Co(NO) adsorbed on Si-terminated CoSi2(111) precovered with 2.7 Co per nm², 1.12 nm² cell
functional: optB88-vdW//rev-vdW-DF2
remark: the same calculation in rev-vdW-DF2 missed its lab check on clean surfaces; the program warned about an electronic state
formation energy w.r.t. Co(s) + NH3(g) + H2O(g) + H2(g): 1.43 eV
ΔΔE_ads vs. clean surface (positive = weaker binding): 0.28 eV

gaseous TiF3Cl, name: chlorotrifluorotitanium
functional: CCSD(T)//ωB97X-D3(BJ)
remark: not checked against measurements
adiabatic ionization energy (AIE): 12.10 eV
vertical first electron affinity: 1.20 eV
adiabatic electron affinity EA_ad: 2.05 eV

two-atom system of uncharged Tc and Rh in free space, energies in the center-of-mass system, collision at zero impact parameter, lowest state found
functional: scalar-relativistic PBE0
remark: not checked against measurements
turning-point distance for a collision energy of 1 eV: 1.743 Å
turning-point distance for a collision energy of 3 eV: 1.660 Å
turning-point distance for a collision energy of 10 eV: 1.514 Å
turning-point distance for a collision energy of 30 eV: 1.342 Å
turning-point distance for a collision energy of 100 eV: 1.120 Å
turning-point distance for a collision energy of 300 eV: 0.908 Å

Rh(CH2CHCHCH2)* + O* → Rh* + CH2CHCHCH2O* on Rh(111)
functional: r2SCAN+rVV10//rev-vdW-DF2
remark: this method puts whole depositions too far uphill; the slab's lower magnetic state isn't used
reaction energy at infinite separation of the adsorbed species: 0.78 eV

WCl6 adsorption complex on clean Cu(111), intact molecule, surface coverage 1.14 nm^-2
functional: vdW-DF2
remark: the same calculation in r2SCAN+rVV10 missed its lab check
adsorbate binding energy Eb (more negative = stronger binding): -1.46 eV

rutile tin dioxide (No. 136), pair made of a missing O atom and a missing O atom, charge +2, atom: O with 3 Sn at 2.04 to 2.09 Å, 2.8 Å from the defect
functional: r2SCAN
remark: the vacancy's electrons may be shared out unevenly
O Bader charge q (ground state): -1.27 e
defect-induced change in the Bader charge on oxygen: 0.02 e

hydroxylated α-cristobalite SiO2(101) (single silanols, 4.9 OH/nm²), N atom (in C7H20HfN3; bonded to 2 C and Hf; one of 2 alike) of the adsorbed product of the step O-Hf(NEtMe)3* + MeNH2 → O-Hf(NHMe)(NEtMe)2* + HNEtMe (earlier: Hf(NEtMe)4 binds at O-H and loses NEtMe as HNEtMe), at a coverage of 0.61/nm²
functional: r2SCAN on r2SCAN+rVV10 geometries
remark: the product may have lower forms
ground-state q_Bader(N): -1.29 e
Q_Bader of N (final state, incl. core-hole charge): -1.20 e
adsorbate's uptake of Bader electrons in response to core ionisation (overstates the charge transfer): 0.12
max–min spread in initial-state N 1s chemical shifts among like atoms: 0.13 eV

Sc,Ta:HfO2, orthorhombic Pbcn, 6.25% Sc + 6.25% Ta on cation sites, stress-free, Hf28Sc2Ta2O64 SQS supercell, one configuration
functional: PBEsol
remark: not checked against measurements
calculated band gap (counting any defect levels): 4.24 eV

cubic indium oxide, Ca substituting for In, charge 0, spin 1/2, on the In site with 6 O at a mean 2.18 Å, about C1 symmetry, nucleus: O with 4 In at 2.13 to 2.29 Å, 2.73 Å from the atom with the most spin
functional: PBEsol on HSE06 geometries
remark: a lower, rearranged state exists
¹⁷O Fermi contact term: -6.14 MHz
uniaxial hyperfine constant b of the oxygen-17 nucleus (A∥ = a + 2b): -20.9 MHz
e²qQ/h for ¹⁷O: -1.62 MHz
spin density integrated over the atom's Voronoi cell: 0.131 electrons

vapor-phase ligand metathesis of BBr3 with AlH(CH3)2 giving BHBr2 and Al(CH3)2Br
functional: PW6B95-D3(BJ)//ωB97X-D3(BJ)
remark: not checked against measurements
enthalpy change of the reaction at 298 K: -109.2 kJ mol⁻¹

otherwise clean Si(001)-2×1 with rebonded SB steps, reaction Cl* + H* → HCl(g) (recombinative desorption) at two neighbouring rebonded atoms at a step's foot (Si-Cl and Si-H), 4.73 nm² cell
functional: HSE06-D3(BJ)//r2SCAN+rVV10
remark: r2SCAN+rVV10 missed its lab check on barriers; a structure isn't fully relaxed; no saddle was found; other bonds change too; the steps were kept buckled, though a level form with spins is lower in some methods
Ea: 3.08 eV

Ge-doped tetragonal ZrO2 (P42/nmc) with 9.38% of the cation sites substituted, stress-free, Zr29Ge3O64 SQS supercell, one configuration
functional: r2SCAN
remark: not checked against measurements; the cell is held, and may deform if free
orientationally averaged ε∞: 4.97